Simulation summary

compound; space group; system; method; remark; formation energy E_f [eV]
orthorhombic copper aluminum tin selenide CuAlSnSe4; Imma, no. 74; neutral V_{Se} defect (next to 2 Al, 1 Cu and 1 Sn), relative to the pure elements, supercell of 28 atoms; MACE-MPA-0 (machine-learned potential); -; 1.44
tetragonal zirconium gallium selenide ZrGaSe; P4/nmm, no. 129; neutral Ga_{i} defect, relative to the pure elements, supercell of 24 atoms; DFT-r2SCAN; -; 0.71
Mg2Pb2SnS5; R3m; neutral Mg vacancy (site 1 of 2), 30-atom cell, from the pure elements; SOGGA; doubtful: it includes the strain energy of another functional's geometry; 3.07
trigonal Hf3Zr2S9Se; P3m1, no. 156; neutral V_{S} defect (site 2 of 9), relative to the pure elements, supercell of 45 atoms; r2SCAN+D3(BJ); -; 3.90
tetragonal Rb2TeBr4I2; I4/m, no. 87; neutral V_{I} defect, relative to the pure elements, supercell of 36 atoms; DFT-r2SCAN; -; 1.32
tetragonal intermetallic Sr2Rh4Ga3Sn; P-4m2, no. 115; neutral Sn_{Ga} defect (5-fold site), relative to the pure elements, supercell of 30 atoms; DFT-HSE06; doubtful: it includes the strain energy of another functional's geometry; 0.08
PdCo7Si2Ge2; Pm; neutral Co vacancy (site 7 of 7), 24-atom cell, from the pure elements; PET-OMat-S (machine-learned potential); -; 1.47
tetragonal intermetallic Ti3Nb2; I4/mmm, no. 139; neutral V_{Nb} defect, 25-site supercell, μ_Nb at the Nb-rich limit; DFT-PBEsol; -; 1.40
tetragonal intermetallic Co8Ni; I4/mmm, no. 139; neutral Ni_{Co} defect (next to 10 Co and 2 Ni), 27-site supercell, μ_Co at the Co-rich limit; DFT-HSE06; doubtful: it includes the strain energy of another functional's geometry; 0.83
Th3P4-type La3Te4; -; neutral He_{i} defect, 28-site supercell, μ_Te at the Te-rich limit; SevenNet-0 (machine-learned potential); -; -0.79
orthorhombic intermetallic Ca6AgGa5; Cmmm, no. 65; neutral Ca_{i} defect, relative to the pure elements, supercell of 36 atoms; DFT-r2SCAN; doubtful; 2.02
tetragonal intermetallic La2Rh3AuGa4; P-4m2, no. 115; neutral O_{i} defect, relative to the pure elements, supercell of 30 atoms; DFT-r2SCAN; -; -3.10